{"formula": "V2Co3Sn2", "sg": "R3m", "xc": "r2SCAN meta-GGA", "ΔEf [eV per atom]": -0.05}
{"formula": "Ta3Cu", "sg": "Pm-3n", "xc": "r2SCAN meta-GGA", "ΔEf [eV per atom]": 0.11}
{"formula": "Bi2MgTiO6 (bismuth magnesium titanate)", "sg": "R3", "xc": "HSE06 hybrid DFT", "ΔEf [eV per atom]": -2.08}
{"formula": "Mg3NiO4", "sg": "Pm-3m", "xc": "r2SCAN+U", "ΔEf [eV per atom]": -2.61}